Simulation summary

## tetragonal AuInNiZr [P4mm, No. 99]
PET-OMat-S (machine-learned potential) results
remark: without LO-TO splitting
highest zone-center phonon frequency: 203 cm-1